Relaxed structures from a DFT study of the As vacancy at the As core of the Frank partial of vacancy type in GaAs (F-43m)

They can include metastable forms and reference structures, such as a clean host or a free molecule. Learned potentials proposed many of the starting structures, and made any amorphous part.

The defect in the dipole's cell (As307Ga308, charge +3), relaxed in r2SCAN:
615
Lattice="21.3215 -21.2769 -1.8854 20.0624 21.2769 1.9412 0 0 16.0337" pbc="T T T"
Ga 10.274 -3.602 -0.059
Ga 26.263 -11.042 0.047
As 26.277 -8.586 0.045
Ga 28.531 -7.638 0.026
Ga 7.861 -6.604 0.042
As 28.51 -5.227 0.033
Ga 24.014 -4.543 0.048
As 7.908 -4.13 0.03
Ga 30.561 -3.91 0.046
Ga 3.347 -2.95 0.03
As 24.122 -2.109 0.046
Ga 29.559 -1.708 0.038
Ga 26.386 -1.222 0.029
Ga 12.649 -0.637 -0.028
As 3.49 -0.466 0.037
As 19.089 -18.346 0.091
Ga 21.471 -17.581 0.093
As 21.557 -15.118 0.076
Ga 23.908 -14.335 0.068
Ga 16.935 -14.094 0.078
As 23.947 -11.874 0.059
As 16.987 -11.624 0.071
Ga 19.337 -10.948 0.069
Ga 12.429 -10.371 0.075
As 19.373 -8.498 0.066
As 12.44 -7.907 0.082
Ga 21.697 -7.756 0.058
As 33.074 -7.52 0.06
Ga 14.805 -7.33 0.069
Ga 35.27 -6.3 0.069
As 21.712 -5.311 0.057
As 14.836 -4.878 0.078
Ga 17.204 -4.329 0.06
As 35.279 -3.765 0.06
Ga 37.634 -2.867 0.061
As 17.277 -1.914 0.072
Ga 19.591 -1.168 0.063
As 37.705 -0.367 0.05
As 11.988 3.621 1.906
As 9.552 9.896 1.947
Ga 29.677 -10.659 2.043
As 29.752 -8.194 2.047
As 25.148 -5.322 2.05
As 11.338 -4.396 2.047
Ga 27.41 -4.403 2.035
As 4.519 -3.806 2.031
Ga 6.911 -3.1 2.044
As 27.745 -1.971 2.035
Ga 16.097 -1.048 2.02
As 7.194 -0.573 2.044
As 34.07 -0.318 2.043
Ga 4.799 0.337 2.016
Ga 31.888 0.989 2.031
As 23.011 1.184 2.044
Ga 25.319 1.96 2.031
As 4.907 2.832 1.999
As 32.155 3.48 2.022
Ga 7.271 3.666 2.02
Ga 34.54 4.034 2.025
As 25.317 4.371 2.024
Ga 27.662 4.946 2.02
Ga 14.03 5.05 2.028
Ga 20.845 5.305 2.041
As 7.275 6.196 1.962
As 34.64 6.528 2.013
Ga 9.467 7.4 1.967
As 27.725 7.384 2.006
As 14.003 7.476 1.974
As 20.842 7.741 2.002
Ga 30.106 7.89 2.009
Ga 16.258 8.491 1.991
Ga 23.158 8.492 2.002
As 30.12 10.355 2
As 16.274 10.948 1.971
As 23.184 10.934 1.986
Ga 11.681 11.25 1.962
Ga 25.524 11.627 1.989
Ga 18.583 11.83 1.978
As 25.56 14.075 1.976
As 18.621 14.292 1.965
Ga 20.963 15.095 1.972
As 21.037 17.557 1.961
As 22.652 -18.405 2.104
Ga 17.927 -17.492 2.095
As 25.076 -15.139 2.081
As 18.045 -15.01 2.082
Ga 20.404 -14.279 2.082
Ga 27.405 -14.274 2.076
As 20.464 -11.816 2.072
As 27.447 -11.782 2.061
As 13.537 -11.312 2.068
Ga 22.799 -11.047 2.066
Ga 15.892 -10.696 2.071
As 22.831 -8.59 2.061
As 15.915 -8.238 2.067
Ga 25.141 -7.772 2.051
Ga 18.271 -7.615 2.067
As 8.97 -7.508 2.053
Ga 11.32 -6.899 2.055
Ga 31.888 -6.83 2.057
As 18.299 -5.178 2.069
Ga 20.618 -4.451 2.059
As 31.89 -4.304 2.05
Ga 13.714 -3.914 2.053
Ga 34.059 -2.954 2.054
As 20.705 -2.015 2.062
As 13.658 -1.45 2.092
Ga 23.015 -1.243 2.051
Ga 38.943 0.448 2.051
As 16.175 1.336 2.14
Ga 18.475 2.092 2.071
As 18.557 4.513 2.059
As 10.745 6.586 3.883
As 19.961 20.87 3.947
As 12.446 -7.892 4.032
Ga 28.509 -7.605 4.045
As 28.496 -5.203 4.047
As 14.831 -4.851 4.047
Ga 3.351 -2.943 4.024
As 17.236 -1.876 4.049
Ga 29.557 -1.706 4.025
Ga 19.563 -1.164 4.047
Ga 26.39 -1.229 4.049
As 3.5 -0.459 3.997
Ga 1.152 0.398 3.994
As 30.547 0.493 4.039
Ga 35.36 0.508 4.039
As 26.423 1.154 4.042
Ga 21.873 2.023 4.04
As 8.509 2.825 4.02
As 35.609 3.045 4.033
Ga 3.709 3.665 3.998
As 28.745 4.131 4.041
As 21.936 4.457 4.044
Ga 31.133 4.49 4.038
Ga 17.328 5.222 4.043
Ga 24.241 5.207 4.044
As 31.206 6.955 4.016
Ga 33.573 7.497 4.019
As 24.278 7.639 4.004
As 17.385 7.68 3.998
Ga 12.803 8.071 3.981
Ga 26.618 8.306 3.989
Ga 19.69 8.544 4.001
As 12.868 10.562 3.958
As 26.648 10.744 3.987
As 19.727 11 3.984
Ga 29.022 11.299 4
Ga 15.093 11.699 3.971
Ga 22.058 11.794 3.986
As 15.134 14.193 3.957
As 22.117 14.254 3.976
Ga 24.473 14.994 3.982
Ga 17.45 15.102 3.964
As 17.493 17.576 3.953
Ga 19.861 18.391 3.958
As 19.091 -18.346 4.105
Ga 21.473 -17.583 4.111
As 21.554 -15.12 4.092
Ga 23.903 -14.338 4.09
Ga 16.933 -14.099 4.082
As 23.941 -11.875 4.076
As 16.988 -11.629 4.071
Ga 26.252 -11.037 4.067
Ga 19.338 -10.949 4.074
Ga 12.437 -10.356 4.054
As 26.269 -8.581 4.061
As 19.375 -8.498 4.068
Ga 21.7 -7.756 4.064
As 33.074 -7.508 4.058
Ga 14.807 -7.307 4.055
Ga 7.897 -6.536 4.056
Ga 35.271 -6.292 4.066
As 21.714 -5.311 4.062
Ga 24.017 -4.546 4.055
Ga 17.198 -4.293 4.063
As 7.987 -4.038 4.062
Ga 30.56 -3.907 4.052
As 35.279 -3.76 4.056
Ga 10.366 -3.417 4.135
Ga 37.634 -2.863 4.066
As 24.124 -2.112 4.055
As 37.706 -0.364 4.054
Ga 8.365 0.251 4.138
As 19.571 1.265 4.076
Ga 14.747 1.802 4.137
As 15.053 4.263 4.075
Ga 13.049 -0.157 4.218
Ga 10.774 3.984 4.202
As 10.577 -0.925 4.751
Ga 28.636 1.836 4.796
Ga 9.509 7.383 5.861
As 9.556 9.895 5.903
Ga 11.677 11.263 5.944
Ga 29.684 -10.665 6.017
As 29.756 -8.195 6.038
As 11.42 -4.579 6.031
As 4.489 -3.812 6.031
Ga 6.854 -3.091 6.043
As 6.969 -0.554 6.034
Ga 4.678 0.364 6.016
Ga 31.946 0.868 6.041
As 22.963 1.172 6.041
Ga 25.244 1.917 6.032
As 4.916 2.848 6.003
As 32.154 3.416 6.029
Ga 7.308 3.682 6.022
Ga 34.526 4.025 6.035
As 25.359 4.351 6.027
Ga 27.688 5.078 6.022
Ga 20.807 5.302 6.033
As 7.293 6.208 5.955
As 34.638 6.52 6.025
As 13.998 7.446 5.987
As 27.714 7.48 6.01
As 20.854 7.741 6
Ga 30.112 7.91 6.013
Ga 16.241 8.481 5.992
Ga 23.17 8.505 6
As 30.13 10.37 6.004
As 16.274 10.943 5.976
As 23.199 10.949 5.99
Ga 25.546 11.637 5.993
Ga 18.581 11.829 5.981
As 25.595 14.1 5.986
As 18.623 14.292 5.969
Ga 20.964 15.098 5.973
As 21.041 17.56 5.961
As 22.672 -18.403 6.119
Ga 17.921 -17.49 6.103
As 25.097 -15.139 6.097
As 18.039 -15.007 6.091
Ga 20.397 -14.277 6.091
Ga 27.438 -14.287 6.088
As 20.46 -11.813 6.081
As 27.455 -11.788 6.071
As 13.527 -11.291 6.071
Ga 22.793 -11.043 6.077
Ga 15.891 -10.704 6.067
As 22.829 -8.586 6.071
As 15.911 -8.251 6.05
Ga 25.137 -7.765 6.064
Ga 18.266 -7.62 6.066
As 8.978 -7.524 6.052
Ga 11.357 -7.021 6.051
Ga 31.887 -6.822 6.057
As 25.148 -5.316 6.062
As 18.292 -5.185 6.061
Ga 20.612 -4.457 6.063
Ga 27.41 -4.395 6.056
As 31.889 -4.295 6.057
Ga 13.76 -3.962 6.071
Ga 34.074 -2.968 6.061
As 20.678 -2.024 6.057
As 27.764 -1.967 6.05
As 13.894 -1.528 6.114
Ga 22.994 -1.255 6.052
Ga 16.249 -1.051 6.132
As 34.13 -0.348 6.051
Ga 38.952 0.448 6.06
As 16.124 1.345 6.144
Ga 18.433 2.104 6.08
As 18.504 4.523 6.06
Ga 13.881 5.004 6.075
As 12.033 3.408 6.211
As 10.418 -1.093 7.29
Ga 28.636 1.836 7.268
Ga 10.286 -3.542 7.926
Ga 8.345 0.257 7.941
As 10.68 6.831 7.899
Ga 7.869 -6.591 8.05
As 14.855 -4.941 8.047
As 7.926 -4.116 8.027
Ga 3.355 -2.94 8.037
Ga 26.391 -1.226 8.044
As 3.503 -0.456 8.042
Ga 1.157 0.4 8.028
As 30.544 0.495 8.041
As 19.611 1.25 8.048
As 26.426 1.157 8.027
As 8.557 2.858 8.027
As 35.606 3.043 8.041
Ga 3.741 3.664 8.014
As 28.747 4.135 8.008
As 21.934 4.457 8.028
Ga 31.136 4.49 8.017
Ga 24.239 5.207 8.007
As 31.206 6.957 8.016
Ga 33.569 7.511 8.022
As 24.272 7.64 8.01
As 17.448 7.766 7.994
Ga 12.813 8.154 7.966
Ga 26.614 8.302 8.028
Ga 19.742 8.586 7.998
As 12.868 10.621 7.955
As 26.641 10.739 8.007
As 19.75 11.032 7.987
Ga 29.014 11.289 8.004
Ga 15.103 11.728 7.97
Ga 22.075 11.809 7.991
As 15.138 14.217 7.961
As 22.12 14.263 7.979
Ga 24.469 14.994 7.982
Ga 17.458 15.115 7.968
As 17.5 17.588 7.958
Ga 19.873 18.4 7.964
As 19.988 20.878 7.954
As 19.087 -18.345 8.11
Ga 21.468 -17.58 8.111
As 21.553 -15.117 8.096
Ga 23.901 -14.332 8.09
Ga 16.932 -14.091 8.092
As 23.943 -11.871 8.081
As 16.984 -11.621 8.08
Ga 26.256 -11.031 8.071
Ga 19.335 -10.947 8.082
Ga 12.426 -10.369 8.083
As 26.274 -8.578 8.069
As 19.37 -8.497 8.074
As 12.438 -7.905 8.082
Ga 21.696 -7.755 8.073
Ga 28.526 -7.625 8.057
As 33.07 -7.488 8.069
Ga 14.817 -7.372 8.059
Ga 35.273 -6.284 8.079
As 21.712 -5.311 8.068
As 28.505 -5.216 8.059
Ga 24.015 -4.543 8.064
Ga 17.213 -4.347 8.082
Ga 30.562 -3.91 8.066
As 35.279 -3.755 8.074
Ga 37.636 -2.862 8.075
As 24.124 -2.11 8.055
As 17.303 -1.938 8.119
Ga 29.56 -1.707 8.059
Ga 19.607 -1.179 8.087
Ga 12.742 -0.605 8.088
As 37.706 -0.364 8.066
Ga 35.359 0.506 8.064
Ga 21.902 2.022 8.052
Ga 10.721 4.313 8.095
As 15.116 4.486 8.116
Ga 17.388 5.338 8.069
Ga 15.02 2.084 8.218
As 12.65 1.724 8.85
Ga 9.46 7.534 9.862
As 9.525 9.994 9.932
As 11.319 -4.439 10.043
As 4.504 -3.819 10.041
Ga 6.891 -3.143 10.035
As 7.171 -0.631 10.008
Ga 4.803 0.33 10.026
Ga 31.886 0.99 10.049
Ga 25.335 1.961 10.043
As 4.96 2.829 10.028
As 32.154 3.48 10.039
Ga 7.364 3.632 10.028
Ga 34.538 4.034 10.042
As 25.323 4.372 10.028
As 18.562 4.52 10.042
Ga 27.666 4.946 10.03
Ga 20.85 5.313 10.033
As 7.328 6.194 9.98
As 34.638 6.527 10.028
As 27.724 7.385 10.017
As 14.091 7.633 9.966
As 20.852 7.75 10.014
Ga 30.106 7.888 10.021
Ga 23.167 8.498 10.013
Ga 16.337 8.573 9.99
As 30.118 10.352 10.01
As 23.191 10.941 10
As 16.306 11.012 9.98
Ga 11.68 11.294 9.951
Ga 25.53 11.634 10.002
Ga 18.612 11.864 9.987
As 25.568 14.084 9.989
As 18.637 14.318 9.976
Ga 20.977 15.111 9.981
As 21.047 17.57 9.972
As 22.656 -18.407 10.116
Ga 17.922 -17.489 10.112
As 25.085 -15.143 10.092
As 18.039 -15.005 10.1
Ga 20.398 -14.276 10.099
Ga 27.418 -14.281 10.065
As 20.458 -11.812 10.089
As 27.45 -11.786 10.077
As 13.532 -11.314 10.079
Ga 22.793 -11.043 10.085
Ga 15.891 -10.706 10.087
Ga 29.676 -10.659 10.068
As 22.828 -8.586 10.079
As 15.914 -8.254 10.08
As 29.755 -8.194 10.075
Ga 25.137 -7.766 10.073
Ga 18.272 -7.634 10.084
As 8.954 -7.534 10.062
Ga 11.305 -6.93 10.06
Ga 31.89 -6.829 10.081
As 25.146 -5.317 10.071
As 18.308 -5.202 10.085
Ga 20.624 -4.461 10.077
Ga 27.411 -4.403 10.065
As 31.89 -4.303 10.072
Ga 13.739 -4.13 10.056
Ga 34.06 -2.954 10.074
As 20.728 -2.027 10.079
As 27.746 -1.97 10.059
As 13.743 -1.739 10.051
Ga 23.034 -1.247 10.068
Ga 16.124 -1.101 10.088
As 34.069 -0.318 10.061
Ga 38.944 0.45 10.067
As 23.033 1.181 10.051
As 16.317 1.287 10.085
Ga 18.576 2.094 10.066
Ga 13.994 5.242 10.137
As 11.577 4.725 10.586
As 12.826 1.455 11.329
As 10.832 6.834 11.747
Ga 12.878 8.239 11.944
As 12.439 -7.911 12.046
Ga 3.344 -2.953 12.037
Ga 29.559 -1.709 12.047
As 3.49 -0.471 12.002
Ga 1.147 0.396 12.008
Ga 15.116 2.106 11.995
Ga 3.717 3.658 12.002
As 21.955 4.458 12.035
Ga 24.255 5.207 12.048
Ga 17.482 5.349 12.048
As 31.202 6.954 12.032
Ga 33.569 7.496 12.034
As 24.277 7.639 12.019
As 17.443 7.775 12.015
Ga 26.617 8.299 12.003
Ga 19.742 8.592 12.021
As 12.887 10.675 11.967
As 26.64 10.735 12.001
As 19.748 11.037 11.999
Ga 29.015 11.28 12.012
Ga 15.126 11.751 11.983
Ga 22.075 11.808 12.002
As 15.145 14.229 11.973
As 22.118 14.263 11.989
Ga 24.47 14.987 11.995
Ga 17.463 15.12 11.979
As 17.499 17.589 11.968
Ga 19.867 18.398 11.971
As 19.964 20.875 11.958
As 19.088 -18.347 12.118
Ga 21.469 -17.584 12.12
As 21.554 -15.12 12.104
Ga 23.904 -14.338 12.096
Ga 16.929 -14.097 12.103
As 23.942 -11.875 12.09
As 16.982 -11.626 12.096
Ga 19.334 -10.953 12.095
Ga 26.254 -11.037 12.08
Ga 12.432 -10.371 12.07
As 26.271 -8.581 12.079
As 19.372 -8.504 12.091
Ga 21.697 -7.758 12.085
Ga 28.519 -7.62 12.079
As 33.075 -7.51 12.085
Ga 14.813 -7.365 12.095
Ga 7.853 -6.613 12.069
Ga 35.274 -6.292 12.091
As 21.715 -5.314 12.084
As 28.502 -5.214 12.075
As 14.844 -4.927 12.091
Ga 24.017 -4.545 12.077
Ga 17.206 -4.343 12.084
As 7.896 -4.14 12.067
Ga 30.561 -3.911 12.078
As 35.28 -3.76 12.077
Ga 37.637 -2.863 12.085
As 24.129 -2.111 12.078
As 17.286 -1.928 12.068
Ga 19.601 -1.176 12.067
Ga 26.394 -1.225 12.07
Ga 12.713 -0.83 12.08
As 37.706 -0.365 12.071
Ga 8.223 0.116 12.136
As 30.545 0.493 12.058
Ga 35.359 0.507 12.057
As 26.418 1.157 12.066
As 19.63 1.253 12.079
Ga 21.919 2.024 12.054
As 8.555 2.609 12.06
As 35.606 3.045 12.051
As 28.74 4.129 12.058
As 15.219 4.49 12.069
Ga 31.13 4.488 12.055
Ga 10.266 -3.625 12.159
Ga 11.059 2.929 12.159
As 10.35 -1.199 12.789
Ga 28.633 1.835 12.818
As 7.297 6.151 13.934
Ga 9.514 7.293 13.874
As 9.589 9.832 13.894
Ga 29.724 -10.746 14.047
Ga 4.64 0.342 14.034
As 4.913 2.824 14.002
As 32.151 3.417 14.048
Ga 7.315 3.616 14.005
As 25.353 4.352 14.046
As 18.59 4.53 14.048
Ga 27.683 5.074 14.041
Ga 20.875 5.306 14.042
As 34.634 6.521 14.042
As 13.98 7.496 13.986
As 27.709 7.476 14.029
As 20.863 7.745 14.024
Ga 30.107 7.903 14.032
Ga 16.252 8.499 14.014
Ga 23.175 8.498 14.023
As 30.123 10.361 14.022
As 23.188 10.937 14.01
As 16.274 10.959 13.994
Ga 11.685 11.26 13.977
Ga 25.531 11.606 14.013
Ga 18.586 11.837 14
As 25.557 14.058 14.004
As 18.621 14.298 13.987
Ga 20.963 15.097 13.99
As 21.036 17.558 13.978
As 22.661 -18.408 14.126
Ga 17.922 -17.49 14.119
As 25.098 -15.145 14.097
As 18.04 -15.007 14.108
Ga 20.399 -14.278 14.106
Ga 27.442 -14.297 14.079
As 20.46 -11.815 14.099
As 27.464 -11.804 14.073
As 13.524 -11.292 14.092
Ga 22.793 -11.045 14.092
Ga 15.888 -10.706 14.102
As 22.829 -8.588 14.089
As 15.909 -8.253 14.104
As 29.777 -8.254 14.059
Ga 25.137 -7.767 14.081
Ga 18.267 -7.63 14.094
As 8.966 -7.543 14.075
Ga 11.354 -7.068 14.08
Ga 31.89 -6.841 14.088
As 25.149 -5.317 14.081
As 18.296 -5.197 14.093
As 11.409 -4.637 14.072
Ga 20.614 -4.461 14.086
Ga 27.409 -4.394 14.074
As 31.893 -4.309 14.079
Ga 13.752 -4.01 14.095
As 4.46 -3.838 14.052
Ga 6.824 -3.156 14.07
Ga 34.075 -2.973 14.082
As 20.688 -2.027 14.086
As 27.761 -1.965 14.072
As 13.881 -1.555 14.089
Ga 23.001 -1.254 14.076
Ga 16.249 -1.065 14.082
As 6.906 -0.626 14.076
As 34.129 -0.35 14.07
Ga 38.951 0.446 14.077
Ga 31.945 0.869 14.059
As 22.959 1.174 14.077
As 16.181 1.336 14.055
Ga 25.241 1.919 14.06
Ga 18.495 2.107 14.061
Ga 34.523 4.026 14.053
Ga 14.064 5.065 14.101
As 12.056 3.537 14.359
As 10.338 -1.166 15.317
Ga 28.634 1.838 15.292
Ga 8.28 0.232 15.963
Ga 1.147 0.395 16.049
As 8.475 2.848 16.044
Ga 3.726 3.659 16.01
As 28.742 4.137 16.03
Ga 31.132 4.491 16.036
Ga 24.241 5.201 16.036
As 10.639 6.791 15.957
As 31.204 6.957 16.036
Ga 33.568 7.511 16.041
As 24.269 7.633 16.034
As 17.451 7.791 16.02
Ga 12.805 8.109 16.002
Ga 19.747 8.6 16.022
As 12.861 10.586 15.988
As 26.634 10.727 16.029
As 19.747 11.038 16.008
Ga 29.007 11.275 16.027
Ga 15.095 11.71 15.997
Ga 22.072 11.804 16.012
As 15.135 14.203 15.985
As 22.105 14.255 16
Ga 24.453 14.972 16.002
Ga 17.454 15.106 15.991
As 17.498 17.581 15.979
Ga 19.871 18.395 15.983
As 19.985 20.874 15.97
As 30.543 0.494 16.059
Ga 35.36 0.506 16.081
As 26.422 1.16 16.052
As 19.568 1.26 16.087
Ga 21.872 2.022 16.084
Ga 15.213 2.154 16.125
As 35.607 3.043 16.057
Ga 10.55 4.33 16.102
As 15.314 4.532 16.085
As 21.936 4.455 16.064
Ga 17.553 5.38 16.064
Ga 26.611 8.293 16.05
As 12.763 1.922 16.155
